Relaxed structures from a DFT study of these cases:
- trichloro(cyclopentadienyl)hafnium adsorbed on a full inhibitor layer of acetic acid (bound by AcOH + OH* → C2H3O2* + H2O; 6.7 per nm²) on amorphous HfO2 with 6.7 OH per nm²
- trichloro(cyclopentadienyl)hafnium adsorbed on a full inhibitor layer of acetic acid (bound by AcOH + OH* → C2H3O2* + H2O; 6.7 per nm²), less one molecule per cell, on amorphous HfO2 with 6.7 OH per nm²
- the reaction [C2H3O2]* + HfCpCl3 → Cl* + [C2H3O2]Hf(C5H5)Cl2* (HfCpCl3 = trichloro(cyclopentadienyl)hafnium) at a full inhibitor layer of acetic acid (bound by AcOH + OH* → C2H3O2* + H2O; 6.7 per nm²), less one molecule per cell, on amorphous HfO2 with 6.7 OH per nm²
- the reaction O-H* + HfCpCl3 → O-HfCl3* + CpH (HfCpCl3 = trichloro(cyclopentadienyl)hafnium) at a full inhibitor layer of acetic acid (bound by AcOH + OH* → C2H3O2* + H2O; 6.7 per nm²), less one molecule per cell, on amorphous HfO2 with 6.7 OH per nm²
- the reaction O-H* + HfCpCl3 → O-Hf(C5H5)Cl2* + HCl (HfCpCl3 = trichloro(cyclopentadienyl)hafnium) at a full inhibitor layer of acetic acid (bound by AcOH + OH* → C2H3O2* + H2O; 6.7 per nm²), less one molecule per cell, on amorphous HfO2 with 6.7 OH per nm²

They can include metastable forms and reference structures, such as a clean host or a free molecule. Learned potentials proposed many of the starting structures, and made any amorphous part.

A slab (C19Cl3H33Hf29O70), relaxed in r2SCAN+rVV10 with the first 49 atoms held:
154
Lattice="11.0452 0 0 -0.3012 10.8186 0 0 0 32.5" pbc="T T F"
H 3.936 6.808 6
O 4.147 7.473 6.655
H 0.503 1.544 7.021
H 2.618 3.776 7.005
O 1.034 0.885 7.479
O 1.971 3.436 7.627
H 6.892 8.544 7.691
O 1.544 9.102 7.869
O 9.528 8.735 8.066
Hf 3.057 7.979 8.209
H 4.377 10.627 8.22
O 2.018 6.307 8.3
O 4.565 9.685 8.312
O 6.901 8.257 8.61
Hf -0.088 9.996 8.559
O 10.165 4.413 8.75
Hf 2.333 1.742 8.914
O 4.261 1.958 8.916
Hf 1.026 4.792 8.981
H 6.879 6.044 8.958
O 9.872 0.572 9.287
O 6.962 5.309 9.578
O 7.571 2.533 9.751
Hf 8.725 8.243 9.782
O 1.72 0.124 9.932
Hf 5.617 9.168 10.042
O 1.548 3.061 10.13
Hf 8.717 4.309 10.109
O 3.958 7.954 10.117
Hf 5.618 2.347 10.356
O 9.403 6.454 10.389
O 10.53 9.066 10.431
O 5.564 0.263 10.567
Hf 8.797 1.012 10.78
O 7.66 9.826 10.836
O 0.983 5.385 10.872
O 5.046 4.194 10.951
O 6.887 7.56 10.973
O 9.74 2.813 11.216
Hf 6.206 5.764 11.69
O 1.466 8.172 11.661
Hf 0.733 10.249 11.7
Hf -0.152 6.857 11.828
Hf 0.517 3.438 11.92
O 7.726 4.499 11.956
O 4.279 2.079 12.061
O 6.846 1.814 12.203
Hf 3.387 7.977 12.179
O 5.192 9.052 12.168
O 9.976 0.18 12.216
O 1.003 1.498 12.333
O 4.17 6.112 12.334
O 2.797 10.156 12.543
O 10.299 5.013 12.574
Hf 5.206 0.305 12.661
Hf 4.01 3.999 12.67
O 9.394 8.095 12.785
Hf 7.391 8.684 12.78
O 2.138 3.89 13.34
O 6.758 6.828 13.466
O 6.683 10.458 13.512
Hf 7.346 3.119 13.692
O 5.605 4.139 13.722
O 0.397 9.898 13.686
Hf 10.718 1.051 13.937
O 0.429 6.819 13.901
O 8.775 1.708 14.225
O -0.085 3.097 14.227
O 3 8.1 14.232
O 4.288 0.377 14.52
Hf 10.229 5.082 14.544
Hf 2.207 10.04 14.622
O 8.255 4.631 14.794
Hf 10.112 8.604 14.863
O 7.925 8.747 14.872
O 1.56 1.171 15.053
Hf 7.926 0.126 15.229
O 6.47 1.82 15.227
Hf 1.775 3.179 15.266
O 9.626 10.564 15.305
Hf 7.4 6.608 15.386
O 9.416 6.731 15.38
Hf 1.843 6.848 15.404
O 3.377 5.529 15.524
O 0.809 5.001 15.762
O 0.98 8.676 15.763
O 3.79 2.911 16.045
O 5.667 7.874 16.076
Hf 4.886 1.206 16.245
O 5.803 10.083 16.221
O 6.205 5.19 16.442
O 3.029 10.339 16.671
C 5.678 8.909 16.758
Hf 4.302 4.712 17.009
H 6.848 4.655 17.014
O 9.678 8.614 17.121
O 8.173 0.672 17.299
O 1.105 2.809 17.271
O 7.913 7.25 17.414
H 0.716 0.15 17.605
O 1.899 7.041 17.591
C 2.802 0.121 17.702
C 8.908 7.929 17.828
O 6.157 1.327 18
H 1.055 9.424 18.098
O 3.456 1.075 18.164
C 7.377 1.066 18.196
C 1.429 3.591 18.211
O 3.934 6.409 18.233
C 1.187 10.497 18.225
O 7.563 4.085 18.311
O 2.53 4.205 18.253
C 5.58 8.894 18.251
C 2.783 6.892 18.468
H 5.553 7.883 18.637
H 4.701 9.458 18.568
O 5.376 4.013 18.745
H 6.444 9.429 18.65
H 10.635 4.377 18.845
C 6.609 4.144 19.103
H 1.36 0.007 19.255
C 0.416 3.813 19.29
C 9.166 7.875 19.313
H 9.611 6.902 19.539
C 7.931 1.194 19.584
H 8.576 2.074 19.602
H 0.005 2.856 19.613
H 9.854 8.661 19.617
H 8.549 0.323 19.809
C 2.484 7.294 19.879
H 8.23 7.937 19.87
H 2.827 1.799 20.02
H 1.469 7.669 19.976
H 0.833 4.357 20.134
H 3.197 8.054 20.208
H 7.138 1.302 20.32
H 2.631 6.421 20.518
C 6.852 4.407 20.565
H 7.914 4.529 20.764
H 6.317 5.315 20.853
C 2.655 2.204 21.008
H 4.136 3.847 21.049
H 6.459 3.592 21.173
Cl 4.442 10.525 21.274
C 3.366 3.291 21.565
H 1.086 0.882 21.891
C 1.751 1.729 21.989
Hf 4.001 1.271 22.853
C 2.895 3.497 22.888
C 1.893 2.535 23.149
Cl 5.962 2.291 23.626
H 3.262 4.236 23.584
H 1.356 2.408 24.076
Cl 2.961 10.75 24.621

A slab (C19Cl3H33Hf29O70), relaxed in r2SCAN+rVV10 with the first 49 atoms held:
154
Lattice="11.0452 0 0 -0.3012 10.8186 0 0 0 32.5" pbc="T T F"
H 3.936 6.808 6
O 4.147 7.473 6.655
H 0.503 1.544 7.021
H 2.618 3.776 7.005
O 1.034 0.885 7.479
O 1.971 3.436 7.627
H 6.892 8.544 7.691
O 1.544 9.102 7.869
O 9.528 8.735 8.066
Hf 3.057 7.979 8.209
H 4.377 10.627 8.22
O 2.018 6.307 8.3
O 4.565 9.685 8.312
O 6.901 8.257 8.61
Hf -0.088 9.996 8.559
O 10.165 4.413 8.75
Hf 2.333 1.742 8.914
O 4.261 1.958 8.916
Hf 1.026 4.792 8.981
H 6.879 6.044 8.958
O 9.872 0.572 9.287
O 6.962 5.309 9.578
O 7.571 2.533 9.751
Hf 8.725 8.243 9.782
O 1.72 0.124 9.932
Hf 5.617 9.168 10.042
O 1.548 3.061 10.13
Hf 8.717 4.309 10.109
O 3.958 7.954 10.117
Hf 5.618 2.347 10.356
O 9.403 6.454 10.389
O 10.53 9.066 10.431
O 5.564 0.263 10.567
Hf 8.797 1.012 10.78
O 7.66 9.826 10.836
O 0.983 5.385 10.872
O 5.046 4.194 10.951
O 6.887 7.56 10.973
O 9.74 2.813 11.216
Hf 6.206 5.764 11.69
O 1.466 8.172 11.661
Hf 0.733 10.249 11.7
Hf -0.152 6.857 11.828
Hf 0.517 3.438 11.92
O 7.726 4.499 11.956
O 4.279 2.079 12.061
O 6.846 1.814 12.203
Hf 3.387 7.977 12.179
O 5.192 9.052 12.168
O 9.977 0.18 12.218
O 1.002 1.495 12.324
O 4.174 6.112 12.337
O 10.296 5.015 12.57
O 2.802 10.156 12.553
Hf 5.201 0.302 12.663
Hf 4.01 3.999 12.669
O 9.397 8.096 12.782
Hf 7.394 8.685 12.777
O 2.131 3.889 13.315
O 6.76 6.828 13.464
O 6.684 10.459 13.507
Hf 7.344 3.113 13.695
O 5.597 4.123 13.736
O 0.404 9.9 13.688
Hf 10.734 1.058 13.938
O 0.426 6.818 13.9
O 8.781 1.712 14.223
O -0.076 3.104 14.225
O 3.009 8.084 14.238
O 4.312 0.36 14.538
Hf 10.213 5.078 14.54
Hf 2.208 10.057 14.635
O 8.244 4.629 14.798
Hf 10.117 8.607 14.862
O 7.928 8.751 14.867
O 1.58 1.19 15.03
Hf 7.936 0.122 15.218
O 6.481 1.811 15.248
Hf 1.791 3.229 15.263
O 9.635 10.564 15.299
Hf 7.4 6.611 15.384
O 9.41 6.734 15.371
Hf 1.838 6.839 15.387
O 3.293 5.39 15.48
O 0.772 5.005 15.771
O 0.987 8.671 15.759
O 3.788 2.854 16.081
O 5.655 7.864 16.053
O 5.824 10.069 16.233
Hf 4.909 1.18 16.275
O 6.206 5.184 16.453
O 3.025 10.372 16.685
C 5.672 8.89 16.75
Hf 4.291 4.667 16.994
H 6.846 4.658 17.011
O 9.684 8.608 17.116
O 8.217 0.666 17.285
O 1.099 2.789 17.259
O 7.902 7.266 17.405
H 0.725 0.169 17.556
O 1.887 7.022 17.57
C 2.805 0.127 17.741
C 8.902 7.939 17.824
O 6.208 1.276 18.042
H 1.032 9.448 18.092
C 7.437 1.025 18.206
C 1.48 3.474 18.248
O 3.932 6.387 18.159
C 5.55 8.858 18.241
C 1.166 10.522 18.214
O 3.488 1.029 18.259
O 2.536 4.167 18.255
C 2.78 6.856 18.433
O 7.547 4.123 18.468
H 4.645 9.389 18.546
H 5.544 7.845 18.619
O 5.339 3.937 18.681
H 6.387 9.417 18.662
C 6.511 4.246 19.133
H 1.306 0.036 19.236
H 10.682 3.918 19.179
C 9.132 7.902 19.313
C 0.596 3.474 19.459
H 9.059 0.842 19.584
C 8.002 1.097 19.596
H 9.347 6.871 19.601
H 9.957 8.55 19.599
H 0.388 2.446 19.757
H 8.222 8.194 19.841
C 2.508 7.222 19.855
H 7.866 2.103 19.992
H 1.507 7.625 19.981
H 5.276 1.501 20.072
H 7.459 0.402 20.241
H 3.251 7.946 20.197
H 1.041 4.03 20.281
H 6.43 5.933 20.379
C 6.547 4.853 20.511
H 2.643 6.327 20.465
H 2.788 2.206 20.579
C 4.913 1.826 21.037
H 7.508 4.677 20.991
H 5.725 4.499 21.128
C 3.585 2.214 21.305
Cl 5.197 9.394 21.692
Cl 1.578 10.266 21.934
C 5.652 1.945 22.244
H 6.696 1.702 22.376
Hf 4.012 0.153 22.605
C 3.492 2.566 22.676
H 2.597 2.873 23.198
C 4.777 2.413 23.253
H 5.031 2.581 24.287
Cl 3.748 10.517 24.896

A slab (C14H28Hf28O70), relaxed in r2SCAN+rVV10 with the first 49 atoms held:
140
Lattice="11.0452 0 0 -0.3012 10.8186 0 0 0 30" pbc="T T F"
H 3.936 6.808 6
O 4.147 7.473 6.655
H 0.503 1.544 7.021
H 2.618 3.776 7.005
O 1.034 0.885 7.479
O 1.971 3.436 7.627
H 6.892 8.544 7.691
O 1.544 9.102 7.87
O 9.528 8.735 8.066
Hf 3.057 7.979 8.209
H 4.377 10.627 8.22
O 2.018 6.307 8.3
O 4.565 9.685 8.312
O 6.901 8.257 8.61
Hf -0.088 9.996 8.559
O 10.165 4.413 8.75
Hf 2.333 1.742 8.914
O 4.261 1.958 8.916
Hf 1.026 4.792 8.981
H 6.879 6.044 8.958
O 9.872 0.572 9.287
O 6.962 5.309 9.578
O 7.571 2.533 9.751
Hf 8.725 8.243 9.782
O 1.72 0.124 9.932
Hf 5.617 9.168 10.042
O 1.548 3.061 10.13
Hf 8.717 4.309 10.109
O 3.958 7.954 10.117
Hf 5.618 2.347 10.356
O 9.403 6.454 10.389
O 10.53 9.066 10.431
O 5.564 0.263 10.567
Hf 8.797 1.012 10.78
O 7.66 9.826 10.836
O 0.983 5.385 10.872
O 5.046 4.194 10.951
O 6.887 7.56 10.973
O 9.74 2.813 11.216
Hf 6.206 5.764 11.69
O 1.466 8.172 11.661
Hf 0.733 10.249 11.7
Hf -0.152 6.857 11.828
Hf 0.517 3.438 11.92
O 7.726 4.499 11.956
O 4.279 2.079 12.061
O 6.846 1.814 12.203
Hf 3.387 7.977 12.179
O 5.192 9.052 12.168
O 9.976 0.176 12.215
O 1 1.495 12.327
O 4.173 6.111 12.334
O 2.801 10.16 12.548
O 10.299 5.015 12.573
Hf 5.199 0.302 12.662
Hf 4.012 3.999 12.677
O 9.395 8.093 12.784
Hf 7.391 8.681 12.78
O 2.134 3.883 13.324
O 6.76 6.823 13.468
O 6.682 10.456 13.508
Hf 7.347 3.114 13.695
O 5.604 4.131 13.74
O 0.403 9.894 13.685
Hf 10.722 1.05 13.934
O 0.429 6.821 13.899
O 8.776 1.706 14.223
O 10.958 3.097 14.222
O 3.006 8.102 14.23
O 4.302 0.372 14.533
Hf 10.229 5.08 14.543
Hf 2.209 10.05 14.631
O 8.255 4.63 14.792
Hf 10.119 8.604 14.86
O 7.929 8.745 14.87
O 1.561 1.171 15.038
Hf 7.93 0.119 15.221
O 6.481 1.817 15.25
Hf 1.774 3.188 15.259
O 9.63 10.559 15.297
O 3.373 5.503 15.446
Hf 7.408 6.602 15.388
O 9.42 6.73 15.38
Hf 1.849 6.845 15.388
O 0.809 4.999 15.757
O 0.988 8.674 15.762
O 3.78 2.887 16.009
O 5.663 7.862 16.065
O 5.807 10.069 16.215
Hf 4.894 1.201 16.264
O 6.24 5.202 16.505
C 5.676 8.896 16.748
O 3.033 10.362 16.683
Hf 4.305 4.697 16.942
O 9.698 8.611 17.12
H 6.847 4.725 17.156
O 8.205 0.633 17.291
O 1.083 2.756 17.26
O 7.919 7.264 17.409
O 1.94 7.036 17.572
C 2.815 0.133 17.731
H 0.728 0.154 17.657
C 8.922 7.931 17.824
O 6.188 1.243 18.031
O 2.528 4.191 18.15
H 1.08 9.42 18.102
C 7.411 0.988 18.205
O 3.469 1.081 18.2
C 1.533 3.422 18.233
O 3.964 6.364 18.207
C 5.577 8.873 18.243
C 1.208 10.49 18.256
C 2.821 6.865 18.446
O 7.452 4.105 18.543
O 5.245 3.807 18.622
H 5.541 7.859 18.619
H 4.705 9.448 18.562
H 6.452 9.391 18.64
C 6.4 3.941 19.177
C 9.176 7.867 19.31
H 1.094 10.793 19.295
C 0.809 3.328 19.541
H -0.009 4.055 19.517
H 9.521 6.858 19.549
C 7.984 1.085 19.588
H 8.545 2.02 19.646
H 9.929 8.593 19.608
H 0.367 2.341 19.658
H 8.683 0.265 19.751
C 2.533 7.271 19.859
H 8.248 8.021 19.862
H 1.526 7.666 19.958
H 3.264 8.017 20.176
H 7.201 1.09 20.342
H 1.471 3.565 20.37
H 2.667 6.398 20.5
C 6.39 3.924 20.683
H 5.777 3.099 21.043
H 5.918 4.848 21.024
H 7.398 3.867 21.086

A slab (C14H28Hf28O70), relaxed in r2SCAN+rVV10 with the first 49 atoms held:
140
Lattice="11.0452 0 0 -0.3012 10.8186 0 0 0 30" pbc="T T F"
H 3.936 6.808 6
O 4.147 7.473 6.655
H 0.503 1.544 7.021
H 2.618 3.776 7.005
O 1.034 0.885 7.479
O 1.971 3.436 7.627
H 6.892 8.544 7.691
O 1.544 9.102 7.87
O 9.528 8.735 8.066
Hf 3.057 7.979 8.209
H 4.377 10.627 8.22
O 2.018 6.307 8.3
O 4.565 9.685 8.312
O 6.901 8.257 8.61
Hf -0.088 9.996 8.559
O 10.165 4.413 8.75
Hf 2.333 1.742 8.914
O 4.261 1.958 8.916
Hf 1.026 4.792 8.981
H 6.879 6.044 8.958
O 9.872 0.572 9.287
O 6.962 5.309 9.578
O 7.571 2.533 9.751
Hf 8.725 8.243 9.782
O 1.72 0.124 9.932
Hf 5.617 9.168 10.042
O 1.548 3.061 10.13
Hf 8.717 4.309 10.109
O 3.958 7.954 10.117
Hf 5.618 2.347 10.356
O 9.403 6.454 10.389
O 10.53 9.066 10.431
O 5.564 0.263 10.567
Hf 8.797 1.012 10.78
O 7.66 9.826 10.836
O 0.983 5.385 10.872
O 5.046 4.194 10.951
O 6.887 7.56 10.973
O 9.74 2.813 11.216
Hf 6.206 5.764 11.69
O 1.466 8.172 11.661
Hf 0.733 10.249 11.7
Hf -0.152 6.857 11.828
Hf 0.517 3.438 11.92
O 7.726 4.499 11.956
O 4.279 2.079 12.061
O 6.846 1.814 12.203
Hf 3.387 7.977 12.179
O 5.192 9.052 12.168
O 9.976 0.157 12.204
O 0.997 1.486 12.321
O 4.185 6.109 12.34
O 10.298 5.021 12.575
O 2.815 10.173 12.555
Hf 5.184 0.3 12.679
Hf 4.019 3.993 12.704
O 9.402 8.086 12.786
Hf 7.395 8.683 12.77
O 2.12 3.871 13.285
O 6.779 6.816 13.455
O 6.684 10.451 13.506
Hf 7.373 3.117 13.681
O 0.419 9.876 13.683
O 5.611 4.093 13.796
Hf 10.705 1.033 13.914
O 0.443 6.826 13.896
O 8.768 1.69 14.217
O 10.934 3.089 14.188
O 3.02 8.123 14.225
Hf 10.249 5.085 14.544
O 4.33 0.399 14.567
Hf 2.233 10.079 14.638
O 8.278 4.633 14.787
Hf 10.145 8.604 14.863
O 7.947 8.734 14.861
O 1.518 1.135 15.025
Hf 7.928 0.098 15.224
Hf 1.743 3.14 15.209
O 3.419 5.519 15.247
O 6.538 1.8 15.334
O 9.632 10.548 15.28
Hf 7.443 6.641 15.373
O 9.455 6.731 15.408
Hf 1.874 6.853 15.361
O 0.85 4.99 15.738
O 3.727 2.839 15.765
O 1.018 8.662 15.779
O 5.644 7.822 15.963
O 5.788 10.025 16.175
Hf 4.948 1.251 16.35
O 6.306 5.247 16.512
Hf 4.352 4.638 16.662
C 5.573 8.852 16.66
O 3.026 10.429 16.69
H 6.889 4.671 17.058
O 9.725 8.632 17.12
O 1.058 2.704 17.229
O 8.28 0.458 17.318
O 7.888 7.362 17.395
O 2.166 6.965 17.54
H 0.716 0.052 17.649
C 2.806 0.139 17.763
O 5.285 3.102 17.778
C 8.897 8.016 17.82
O 2.639 4.071 17.976
C 5.209 8.752 18.11
H 1.138 9.37 18.144
O 6.261 0.87 18.168
C 1.651 3.307 18.161
O 4.099 6.074 18.19
H 4.12 8.766 18.173
C 7.5 0.683 18.283
O 3.45 1.071 18.276
C 1.21 10.449 18.275
C 2.978 6.62 18.431
H 5.577 7.813 18.507
O 7.236 3.757 18.627
H 5.573 9.607 18.668
C 6.106 3.324 18.793
C 9.077 8.021 19.318
H 1.06 10.767 19.306
H 0.261 2.521 19.59
C 1.168 3.119 19.567
H 9.923 8.64 19.609
H 9.022 0.157 19.693
C 8.107 0.744 19.656
H 9.232 6.992 19.652
H 8.164 8.375 19.799
H 8.355 1.791 19.852
C 2.632 6.926 19.857
H 0.989 4.093 20.024
H 1.556 6.86 20
H 5.004 2.109 20.141
H 1.959 2.624 20.134
C 5.492 3.083 20.138
H 2.931 7.956 20.072
H 4.713 3.837 20.283
H 7.395 0.417 20.413
H 3.166 6.266 20.536
H 6.234 3.166 20.928

A slab (C19Cl3H33Hf29O70), relaxed in r2SCAN+rVV10 with the first 49 atoms held:
154
Lattice="11.0452 0 0 -0.3012 10.8186 0 0 0 32.5" pbc="T T F"
H 3.936 6.808 6
O 4.147 7.473 6.655
H 0.503 1.544 7.021
H 2.618 3.776 7.005
O 1.034 0.885 7.479
O 1.971 3.436 7.627
H 6.892 8.544 7.691
O 1.544 9.102 7.869
O 9.528 8.735 8.066
Hf 3.057 7.979 8.209
H 4.377 10.627 8.22
O 2.018 6.307 8.3
O 4.565 9.685 8.312
O 6.901 8.257 8.61
Hf -0.088 9.996 8.559
O 10.165 4.413 8.75
Hf 2.333 1.742 8.914
O 4.261 1.958 8.916
Hf 1.026 4.792 8.981
H 6.879 6.044 8.958
O 9.872 0.572 9.287
O 6.962 5.309 9.578
O 7.571 2.533 9.751
Hf 8.725 8.243 9.782
O 1.72 0.124 9.932
Hf 5.617 9.168 10.042
O 1.548 3.061 10.13
Hf 8.717 4.309 10.109
O 3.958 7.954 10.117
Hf 5.618 2.347 10.356
O 9.403 6.454 10.389
O 10.53 9.066 10.431
O 5.564 0.263 10.567
Hf 8.797 1.012 10.78
O 7.66 9.826 10.836
O 0.983 5.385 10.872
O 5.046 4.194 10.951
O 6.887 7.56 10.973
O 9.74 2.813 11.216
Hf 6.206 5.764 11.69
O 1.466 8.172 11.661
Hf 0.733 10.249 11.7
Hf -0.152 6.857 11.828
Hf 0.517 3.438 11.92
O 7.726 4.499 11.956
O 4.279 2.079 12.061
O 6.846 1.814 12.203
Hf 3.387 7.977 12.179
O 5.192 9.052 12.168
O 9.975 0.186 12.213
O 1.006 1.501 12.33
O 4.173 6.115 12.356
O 2.787 10.165 12.526
O 10.306 5.039 12.598
Hf 5.238 0.312 12.65
Hf 4.034 3.958 12.731
O 9.382 8.102 12.773
Hf 7.403 8.698 12.751
O 2.121 3.958 13.295
O 6.772 6.845 13.48
O 6.724 10.454 13.494
Hf 7.397 3.172 13.645
O 5.702 4.27 13.659
O 0.393 9.883 13.675
Hf 10.728 1.069 13.933
O 0.367 6.916 13.939
O 8.799 1.751 14.22
O -0.079 3.127 14.207
O 2.951 8.104 14.233
O 4.349 0.28 14.491
Hf 10.296 5.131 14.564
Hf 2.214 10.069 14.604
O 8.281 4.726 14.737
Hf 10.122 8.607 14.834
O 7.947 8.701 14.864
O 1.545 1.138 15.033
O 6.48 1.842 15.099
Hf 7.923 0.178 15.205
O 3.786 2.918 15.347
Hf 1.805 3.166 15.251
Hf 7.461 6.68 15.331
O 9.602 10.563 15.264
O 9.447 6.754 15.517
O 1.003 5.065 15.626
Hf 1.829 6.972 15.564
O 0.964 8.765 15.826
Hf 4.822 1.41 16.069
O 5.861 10.074 16.212
O 3.52 6.398 16.431
O 5.954 7.846 16.395
O 3.033 10.482 16.641
Cl 6.245 4.734 16.819
C 5.647 8.982 16.84
O 8.098 0.793 17.237
O 0.805 2.706 17.189
O 9.55 8.771 17.155
C 2.795 0.316 17.622
O 2.464 4.056 17.576
H 0.712 0.151 17.657
O 1.033 6.932 17.685
O 6.098 1.558 17.883
O 3.366 1.376 17.956
C 1.493 3.346 18.02
Hf 4.016 5.487 18.041
O 8.092 7.256 17.958
C 7.302 1.231 18.116
C 8.856 8.324 18.063
H 4.046 8.588 18.188
C 5.015 9.09 18.194
H 1.225 9.541 18.239
C 1.256 10.629 18.265
Cl 9.172 4.335 18.408
H 4.892 10.13 18.486
C 1.4 6.767 18.859
H 5.62 8.546 18.916
O 5.457 6.359 19.093
Hf 7.262 5.707 19.157
O 2.597 6.426 19.202
H 1.456 0.214 19.27
H 9.494 9.897 19.341
O 4.362 3.788 19.352
C 8.8 9.062 19.365
H 8.87 1.049 19.549
C 7.818 1.306 19.516
C 1.215 3.26 19.477
H 7.787 9.439 19.509
H 0.312 2.683 19.646
H 10.537 6.49 19.742
H 7.672 2.301 19.919
H 2.083 2.793 19.946
H 1.106 4.255 19.908
C 0.43 6.991 19.974
H 0.229 8.062 20.046
H 7.251 0.617 20.148
C 5.309 3.443 20.099
O 6.464 3.969 20.05
H 9.003 8.404 20.206
H 4.742 1.467 20.53
H 0.826 6.641 20.924
C 5.046 2.355 21.088
H 9.59 3.33 21.058
Cl 8.037 6.375 21.306
H 0.274 1.333 21.672
H 5.918 2.146 21.701
H 4.202 2.648 21.715
C 10.348 1.571 22.086
C 9.736 2.935 22.074
H 10.366 3.68 22.578
C 9.507 0.717 22.702
C 8.435 2.739 22.778
H 7.724 3.535 22.946
H 9.372 10.478 22.866
C 8.318 1.443 23.132
H 7.485 0.996 23.66

A slab (C14Cl3H27Hf29O70), relaxed in r2SCAN+rVV10 with the first 49 atoms held:
143
Lattice="11.0452 0 0 -0.3012 10.8186 0 0 0 32.5" pbc="T T F"
H 3.936 6.808 6
O 4.147 7.473 6.655
H 0.503 1.544 7.021
H 2.618 3.776 7.005
O 1.034 0.885 7.479
O 1.971 3.436 7.627
H 6.892 8.544 7.691
O 1.544 9.102 7.869
O 9.528 8.735 8.066
Hf 3.057 7.979 8.209
H 4.377 10.627 8.22
O 2.018 6.307 8.3
O 4.565 9.685 8.312
O 6.901 8.257 8.61
Hf -0.088 9.996 8.559
O 10.165 4.413 8.75
Hf 2.333 1.742 8.914
O 4.261 1.958 8.916
Hf 1.026 4.792 8.981
H 6.879 6.044 8.958
O 9.872 0.572 9.287
O 6.962 5.309 9.578
O 7.571 2.533 9.751
Hf 8.725 8.243 9.782
O 1.72 0.124 9.932
Hf 5.617 9.168 10.042
O 1.548 3.061 10.13
Hf 8.717 4.309 10.109
O 3.958 7.954 10.117
Hf 5.618 2.347 10.356
O 9.403 6.454 10.389
O 10.53 9.066 10.431
O 5.564 0.263 10.567
Hf 8.797 1.012 10.78
O 7.66 9.826 10.836
O 0.983 5.385 10.872
O 5.046 4.194 10.951
O 6.887 7.56 10.973
O 9.74 2.813 11.216
Hf 6.206 5.764 11.69
O 1.466 8.172 11.661
Hf 0.733 10.249 11.7
Hf -0.152 6.857 11.828
Hf 0.517 3.438 11.92
O 7.726 4.499 11.956
O 4.279 2.079 12.061
O 6.846 1.814 12.203
Hf 3.387 7.977 12.179
O 5.192 9.052 12.168
O 9.975 0.186 12.211
O 1.006 1.501 12.33
O 4.172 6.114 12.354
O 2.789 10.166 12.526
O 10.307 5.037 12.598
Hf 5.234 0.311 12.65
Hf 4.031 3.96 12.726
O 9.382 8.102 12.773
Hf 7.402 8.698 12.751
O 2.123 3.95 13.304
O 6.772 6.845 13.48
O 6.721 10.453 13.494
Hf 7.394 3.172 13.647
O 5.695 4.263 13.661
O 0.394 9.884 13.674
Hf 10.727 1.07 13.931
O 0.371 6.912 13.937
O 8.797 1.75 14.214
O -0.081 3.126 14.211
O 2.952 8.105 14.232
O 4.349 0.286 14.494
Hf 10.295 5.128 14.566
Hf 2.215 10.069 14.603
O 8.279 4.727 14.735
Hf 10.124 8.608 14.83
O 7.947 8.703 14.865
O 1.54 1.137 15.035
O 6.482 1.843 15.108
Hf 7.923 0.178 15.202
Hf 1.802 3.162 15.263
Hf 7.462 6.681 15.333
O 9.603 10.564 15.261
O 3.781 2.909 15.383
O 9.447 6.756 15.509
O 1 5.062 15.632
Hf 1.828 6.97 15.561
O 0.966 8.765 15.821
Hf 4.83 1.402 16.082
O 5.861 10.084 16.219
O 3.518 6.385 16.423
O 5.934 7.853 16.373
O 3.033 10.484 16.64
Cl 6.236 4.733 16.806
C 5.636 8.984 16.832
O 9.56 8.771 17.139
O 8.115 0.793 17.236
O 0.806 2.697 17.21
C 2.801 0.309 17.631
O 2.455 4.056 17.596
H 0.718 0.16 17.657
O 1.037 6.938 17.678
O 6.121 1.559 17.901
O 8.071 7.268 17.911
O 3.384 1.357 17.981
C 1.485 3.345 18.041
Hf 4.014 5.482 18.035
C 8.845 8.328 18.031
C 7.329 1.241 18.118
H 4.03 8.584 18.172
C 5 9.084 18.185
H 1.218 9.536 18.221
C 1.257 10.623 18.264
Cl 9.182 4.377 18.353
H 4.881 10.121 18.486
C 1.403 6.774 18.852
H 5.601 8.53 18.904
Hf 7.264 5.713 19.133
O 5.456 6.359 19.078
O 2.599 6.434 19.197
H 1.457 0.195 19.274
C 8.776 9.065 19.333
H 9.47 9.899 19.308
O 4.366 3.787 19.36
H 8.923 1.068 19.518
C 7.874 1.343 19.51
C 1.212 3.266 19.501
H 7.76 9.439 19.467
H 0.237 2.823 19.681
H 10.54 6.488 19.731
H 7.76 2.356 19.882
H 2.008 2.658 19.937
O 6.48 3.973 20.025
H 1.273 4.252 19.96
C 0.43 6.997 19.964
H 0.221 8.067 20.031
C 5.323 3.454 20.099
H 7.306 0.682 20.168
H 8.975 8.409 20.176
H 4.817 1.47 20.574
H 0.823 6.653 20.917
C 5.074 2.384 21.113
Cl 8.028 6.402 21.274
H 4.206 2.662 21.712
H 5.936 2.222 21.752
